Calculated properties

compound & space group & theory & crystallographic density Dx [g/cm3] & nearest-neighbor distance averaged over all atoms [Å] & lattice parameter along the a axis [Å] & unit-cell edge length c [Å] & ⟨dNN⟩ (Au site, 4-fold coordination) [Å] \\
\hline
Au4 Ga4 S3 Se5 & P3m1 & PBE+D3(BJ) & 6.586 & 2.455 & 3.894 & 29.92 & 2.492 \\